DFT results

Within PBE0-D3(BJ)/SMD//B3LYP-D4, Si-O bond breaking by OH⁻(aq) in SiO₂ modeled as a SiF₃-OSiF₃ cluster (3 further explicit waters, etchant at 1 mol/L, associative path) (remark: this method missed its lab check; no saddle was found, so a constrained structure stands in for it; in ωB97M-V/SMD it lies below a neighboring minimum, so is no barrier from that side) is found to have a relative Gibbs energy of TS1 (Si-O formation, 25 °C, separated reactants taken as zero) of 38.1 kJ/mol.
Within r2SCAN-D4/SMD//B3LYP-D4, the aqueous cleavage of the Si-H bond of SiH2F-H by water (3 further explicit waters, in pure water, associative path) (remark: this method missed its lab check; no saddle was found, so a constrained structure stands in for it; in ωB97M-V/SMD it lies below a neighboring minimum, so is no barrier from that side) is found to have a relative Gibbs energy of TS1 (Si-O formation, 25 °C, separated reactants taken as zero) of 17.9 kJ/mol.
the aqueous cleavage of the Si-Si bond of SiH-Si under the dimer of a nine-atom cage cut from Si(100) and capped with H (a cluster model of silicon) by HF (3 further explicit waters, etchant at 1 mol/L, direct path with no adduct) was studied in r2SCAN-D4/SMD//B3LYP-D4 (remark: this method missed its lab check; no saddle was found, so a constrained structure stands in for it), where its Gibbs energy of the first transition state relative to the separated reactants (Si-F forms, Si-Si breaks and 2 H transfers, 25 °C) equals 115.2 kJ/mol.
the aqueous cleavage of the Si-O bond of SiH2(OH)-OSiH3 (a cluster model of hydrogen silsesquioxane) by acid hydrolysis with H3O⁺ (3 further explicit waters, etchant at 1 mol/L, associative path) was studied in DLPNO-CCSD(T)/CBS//B3LYP-D4 plus ωB97M-V/SMD solvation (remark: this method missed its lab check; in ωB97M-V/SMD it lies below a neighboring minimum, so is no barrier from that side; probably too high, as the hydronium must stay beside the bond), where its ΔG‡(TS1) vs. separated reactants (Si–O formation + H transfer, 25 °C) equals 84.0 kJ/mol and its ΔG(TS2, Si–O cleavage + H transfer) vs. separated reactants at 25 °C equals 82.9 kJ/mol.
Within LC-ωPBE-D3(BJ)/SMD//B3LYP-D4, the aqueous oxidation of the Si-H bond of Si(OH)3-H by peracetic acid (3 further explicit waters, etchant at 1 mol/L, multistep oxidation) (remark: this method missed its lab check; in ωB97M-V/SMD it lies below a neighboring minimum, so is no barrier from that side) is found to have a ΔG‡(TS1) vs. separated reactants (Si–O formation + H transfer, 25 °C) of 66.2 kJ/mol.
Within LC-ωPBE-D3(BJ)/SMD//B3LYP-D4, the aqueous cleavage of the Si-H bond of Si(SiH3)(CH3)(OH)-H (a cluster model of silicon with carbon) by HF (3 further explicit waters, etchant at 1 mol/L, associative path) (remark: this method missed its lab check; in ωB97M-V/SMD it lies below a neighboring minimum, so is no barrier from that side) is found to have a Gibbs free energy of the first transition state (Si-F bond formation and 2 H transfers) relative to the separated reactants at 25 °C of 67.7 kJ/mol.
Si–C bond cleavage in the SiC or SiCO cluster model SiF₃-CH₂SiH₃ by OH⁻ in aqueous solution (3 further explicit waters, etchant at 1 mol/L, associative path) was studied in PBE0-D3(BJ)/SMD//B3LYP-D4 (remark: this method missed its lab check; no saddle was found, so a constrained structure stands in for it), where its ΔG‡(TS1) vs. separated reactants (Si–O formation + H transfer, 25 °C) equals 37.2 kJ/mol.
Within r2SCAN-D4/SMD//B3LYP-D4, Si-O bond breaking by OH⁻(aq) in SiO₂ modeled as a SiF₃-OSi(OH)F₂ cluster (3 further explicit waters, etchant at 1 mol/L, associative path) (remark: this method missed its lab check; no saddle was found, so a constrained structure stands in for it) is found to have a relative Gibbs energy of TS1 (Si-O formation, 25 °C, separated reactants taken as zero) of -41.6 kJ/mol.
peracetic acid (PAA) oxidation of the Si–Si bond of the Si model cluster SiH₂(OH)–Si(SiH₃)₃ in aqueous solution (3 further explicit waters, etchant at 1 mol/L, multistep oxidation) was studied in LC-ωPBE-D3(BJ)/SMD//B3LYP-D4 (remark: this method missed its lab check; in ωB97M-V/SMD it lies below a neighboring minimum, so is no barrier from that side), where its ΔG‡(TS1) vs. separated reactants (Si–O formation + H transfer, 25 °C) equals 68.9 kJ/mol.
Within r2SCAN-D4/SMD//B3LYP-D4, Ge-O bond breaking by HF₂⁻(aq) in GeO₂ modeled as a GeCl₃-OGeH₃ cluster (3 further explicit waters, etchant at 1 mol/L, associative path) (remark: this method missed its lab check; no saddle was found, so a constrained structure stands in for it) is found to have a relative Gibbs energy of TS1 (Ge-F formation, 25 °C, separated reactants taken as zero) of 40.5 kJ/mol.
Within ωB97M-V/SMD//B3LYP-D4, the aqueous cleavage of the Si-H bond of Si(SiH3)(CH3)(OH)-H (a cluster model of silicon with carbon) by F⁻ (3 further explicit waters, etchant at 1 mol/L, associative path) (remark: this method missed its lab check; in ωB97M-V/SMD it lies below a neighboring minimum, so is no barrier from that side) is found to have a relative Gibbs energy of TS1 (Si-F formation, 25 °C, separated reactants taken as zero) of 43.3 kJ/mol and a Gibbs energy ΔG of transition state 3 (hydrogen transfer step) with respect to infinitely separated reactants at 25 °C of 66.2 kJ/mol.
Within ωB97M-V/C-PCM//B3LYP-D4, Si–C bond cleavage in the SiC or SiCO cluster model Si(CH₂SiH₃)₂F-CH₂SiH₃ by HF in aqueous solution (3 further explicit waters, etchant at 1 mol/L, associative path) (remark: this method missed its lab check; in ωB97M-V/SMD it lies below a neighboring minimum, so is no barrier from that side) is found to have a Gibbs free energy of the first transition state (Si-F bond formation and 2 H transfers) relative to the separated reactants at 25 °C of 75.3 kJ/mol.
Within PBE0-D3(BJ)/SMD//B3LYP-D4, the aqueous cleavage of the Si-C bond of Si(OH)3-CH2Cl (a cluster model of a low-k film, as made or after a plasma) by water (3 further explicit waters, in pure water, associative path) (remark: this method missed its lab check; in ωB97M-V/SMD it lies below a neighboring minimum, so is no barrier from that side) is found to have a relative Gibbs energy of TS1 (Si-O formation, 25 °C, separated reactants taken as zero) of 58.1 kJ/mol.
Within ωB97M-V/SMD//B3LYP-D4, the F⁻-mediated aqueous-phase reaction of H2O with the silicon cluster model SiH₂(SiH₃)-SiH₃ that breaks the Si–Si bond (3 further explicit waters, etchant at 1 mol/L, direct path with no adduct) (remark: this method missed its lab check; no saddle was found, so a constrained structure stands in for it) is found to have a G_rel of TS1 (Si-O formation, Si-Si scission, H transfer, T = 25 °C, isolated reactants as zero) of 109.6 kJ/mol.
Within LC-ωPBE-D3(BJ)/SMD//B3LYP-D4, the oxidation of the Si-Si bond in the silicon cluster model Si(SiH₃)F₂-SiH₃ by aqueous H₂O₂/HCl (3 further explicit waters, etchant at 1 mol/L, its parts already together, multistep oxidation) (remark: this method missed its lab check; in ωB97M-V/SMD it lies below a neighboring minimum, so is no barrier from that side) is found to have a ΔG‡(TS1) vs. separated reactants (Si–O formation + H transfer, 25 °C) of 49.6 kJ/mol.
hydrolytic cleavage of the silicon–germanium bond of the SiGe model compound SiH(GeH₃)F-GeH₃ by H2O in an aqueous medium (3 further explicit waters, in pure water, associative path) was studied in ωB97M-V/C-PCM//B3LYP-D4 (remark: this method missed its lab check; in ωB97M-V/SMD it lies below a neighboring minimum, so is no barrier from that side), where its Gibbs free energy of the first transition state (Si-O bond formation and 2 H transfers) relative to the separated reactants at 25 °C equals 72.8 kJ/mol and its Gibbs energy ΔG of transition state 3 (hydrogen transfer step) with respect to infinitely separated reactants at 25 °C equals 63.6 kJ/mol.
Si–C bond cleavage in the SiC or SiCO cluster model Si(OH)₃-CH₂SiH₃ by H₃PO₄ in aqueous solution (3 further explicit waters, etchant at 1 mol/L, dissociative path) was studied in ωB97M-V/C-PCM//B3LYP-D4 (remark: this method missed its lab check; in ωB97M-V/SMD it lies below a neighboring minimum, so is no barrier from that side), where its free energy of activation for step 1 (hydrogen transfer) relative to the separate reactants at 25 °C equals 147.7 kJ/mol, its ΔG_TS2 relative to the free reactants (Si-C breaking with H transfer, T = 25 °C) equals 128.3 kJ/mol and its Gibbs energy ΔG of transition state 3 (hydrogen transfer step) with respect to infinitely separated reactants at 25 °C equals 122.3 kJ/mol.
H₃O⁺-mediated Si–O bond hydrolysis in Si(OH)₃–OSiH₃ (SiO₂ cluster model) in aqueous solution (1 further explicit water, etchant at 1 mol/L, associative path) was studied in ωB97M-V/SMD//B3LYP-D4 (remark: this method missed its lab check; in ωB97M-V/SMD it lies below a neighboring minimum, so is no barrier from that side; with so few waters the separated reactants lie too high, so the etchant seems too reactive), where its ΔG‡(TS1) vs. separated reactants (Si–O formation + H transfer, 25 °C) equals 71.4 kJ/mol and its ΔG(TS2, Si–O cleavage + H transfer) vs. separated reactants at 25 °C equals 75.2 kJ/mol.
the aqueous cleavage of the Si-O bond of Si(OH)2-O in the ring Si(OH)2O(SiH2O)4 (a cluster model of SiO2) by H3PO4 (3 further explicit waters, etchant at 1 mol/L, associative path) was studied in r2SCAN-D4/SMD//B3LYP-D4 (remark: this method missed its lab check; in ωB97M-V/SMD it lies below a neighboring minimum, so is no barrier from that side), where its relative Gibbs energy of TS1 (Si-O formation, 25 °C, separated reactants taken as zero) equals 43.9 kJ/mol.
Within r2SCAN-D4/SMD//B3LYP-D4, the aqueous cleavage of the Si-Si bond of SiHF2-SiH3 (a cluster model of silicon) by OH⁻ (3 further explicit waters, etchant at 1 mol/L, associative path) (remark: this method missed its lab check; no saddle was found, so a constrained structure stands in for it) is found to have a ΔG‡(TS1) vs. separated reactants (Si–O formation + H transfer, 25 °C) of 32.3 kJ/mol.
Within PBE0-D3(BJ)/SMD//B3LYP-D4, the breaking of the boron–oxygen bond of BF₂–OSi(OH)₃, a molecular model of borosilicate glass, by the F⁻ anion in water (3 further explicit waters, etchant at 1 mol/L, associative path) (remark: this method missed its lab check; no saddle was found, so a constrained structure stands in for it; in ωB97M-V/SMD it lies below a neighboring minimum, so is no barrier from that side) is found to have a relative Gibbs energy of TS1 (B-O formation, 25 °C, separated reactants taken as zero) of 8.3 kJ/mol.
Within LC-ωPBE-D3(BJ)/SMD//B3LYP-D4, the aqueous-phase reaction of HF₂⁻ with Ge(GeH₃)₃-GeH₃ (Ge cluster model) that breaks the Ge-Ge bond (3 further explicit waters, etchant at 1 mol/L, direct path with no adduct) (remark: this method missed its lab check; no saddle was found, so a constrained structure stands in for it) is found to have a G(TS1) − G(separated reactants) for Ge-F formation and Ge-Ge cleavage at 25 °C of 190.0 kJ/mol.
Within PBE0-D3(BJ)/SMD//B3LYP-D4, the aqueous cleavage of the Si-Cl bond of SiH(SiH3)2-Cl (a cluster model of silicon after a halogen's etch) by HF2⁻ (3 further explicit waters, etchant at 1 mol/L, associative path) (remark: this method missed its lab check; no saddle was found, so a constrained structure stands in for it) is found to have a ΔG‡(TS1) vs. separated reactants (Si–F formation + H transfer, 25 °C) of 32.2 kJ/mol and a Gibbs free energy change ΔG on going from the separated reactants to the second TS (Si–Cl scission) at 25 °C of 40.8 kJ/mol.
Within PBE0-D3(BJ)/SMD//B3LYP-D4, the aqueous oxidation of the Ge-H bond of Ge(GeH3)2F-H (a cluster model of germanium) by peracetic acid (3 further explicit waters, etchant at 1 mol/L, multistep oxidation) (remark: this method missed its lab check; no saddle was found, so a constrained structure stands in for it) is found to have a relative Gibbs energy of TS1 (Ge-O formation, 25 °C, separated reactants taken as zero) of 32.3 kJ/mol.
Within r2SCAN-D4/SMD//B3LYP-D4, the aqueous cleavage of the Ge-Ge bond of GeH2(OH)-GeH3 (a cluster model of germanium) by HF2⁻ (3 further explicit waters, etchant at 1 mol/L, direct path with no adduct) (remark: this method missed its lab check; the vibrations don't confirm a saddle) is found to have a G(TS1) − G(separated reactants) for Ge-F formation and Ge-Ge cleavage at 25 °C of 119.2 kJ/mol.
B–O bond cleavage in BF₂-OSi(OH)₃ (a borosilicate glass cluster model) by OH⁻ in aqueous solution (3 further explicit waters, etchant at 1 mol/L, associative path) was studied in PBE0-D3(BJ)/SMD//B3LYP-D4 (remark: this method missed its lab check; no saddle was found, so a constrained structure stands in for it), where its Gibbs free energy of the first transition state (B-O bond formation and 2 H transfers) relative to the separated reactants at 25 °C equals -21.0 kJ/mol and its Gibbs free energy change ΔG on going from the separated reactants to the second TS (B–O scission) at 25 °C equals -18.6 kJ/mol.
the aqueous-phase peroxyacetic acid oxidation of the Ge-H bond in a Ge(SiH₃)₂F-H cluster representing SiGe (3 further explicit waters, etchant at 1 mol/L, multistep oxidation) was studied in LC-ωPBE-D3(BJ)/SMD//B3LYP-D4 (remark: this method missed its lab check; no saddle was found, so a constrained structure stands in for it), where its relative Gibbs energy of TS1 (Ge-O formation, 25 °C, separated reactants taken as zero) equals 25.2 kJ/mol.
Within r2SCAN-D4/SMD//B3LYP-D4, the aqueous cleavage of the Sn-O bond of Sn(OH)3-OZn(OH)(H2O)2 (a cluster model of an oxide of In, Ga, Zn or Sn, such as IGZO or ITO) by H3PO4 (3 further explicit waters, etchant at 1 mol/L, a path on which the metal first binds the new group) (remark: this method missed its lab check; no saddle was found, so a constrained structure stands in for it; includes the metal's uptake of water; the metal may hold too few waters; forms with a further bridge, which can be much lower, were left out) is found to have a relative Gibbs energy of TS1 (Sn-O formation, 25 °C, separated reactants taken as zero) of -102.2 kJ/mol.
the aqueous-phase peracetic acid oxidation of the Si-Ge bond in a Si(GeH₃)₂F-GeH₃ cluster representing SiGe (3 further explicit waters, etchant at 1 mol/L, multistep oxidation) was studied in ωB97M-V/C-PCM//B3LYP-D4 (remark: this method missed its lab check; in ωB97M-V/SMD it lies below a neighboring minimum, so is no barrier from that side), where its ΔG‡(TS1) vs. separated reactants (Si–O formation + H transfer, 25 °C) equals 55.7 kJ/mol.
Within ωB97M-V/SMD//B3LYP-D4, aqueous-phase scission of the silicon–oxygen bond in Si(OH)₂F-OSi(OH)₃ (a molecular model for SiO₂) by HCl (3 further explicit waters, etchant at 1 mol/L, its parts already together, associative path) (remark: this method missed its lab check; in ωB97M-V/SMD it lies below a neighboring minimum, so is no barrier from that side) is found to have a ΔG‡(TS1) vs. separated reactants (Si–Cl formation + H transfer, 25 °C) of 71.6 kJ/mol.
Within ωB97M-V/SMD//B3LYP-D4, the H₂O₂-induced oxidation in water of the Ga–Sb linkage in a GaCl₂(H₂O)–SbH₂ cluster representing GaSb (3 further explicit waters, etchant at 1 mol/L, multistep oxidation) (remark: this method missed its lab check; probably too high, as this functional overestimates saddles with a long O-O bond; includes the metal's uptake of water; the metal may hold too few waters) is found to have a Gibbs energy of the first transition state relative to the separated reactants (Sb-O forms, O-O breaks and 4 H transfers, 25 °C) of 111.2 kJ/mol.
Si–O bond cleavage in Si(OSiH₃)F₂-OSiH₃ (a cluster model of SiO₂) by H₂O₂ in aqueous solution with the reagent's O–O bond left intact (3 further explicit waters, etchant at 1 mol/L, associative path) was studied in PBE0-D3(BJ)/SMD//B3LYP-D4 (remark: this method missed its lab check; in ωB97M-V/SMD it lies below a neighboring minimum, so is no barrier from that side), where its ΔG‡(TS1) vs. separated reactants (Si–O formation + H transfer, 25 °C) equals 52.3 kJ/mol.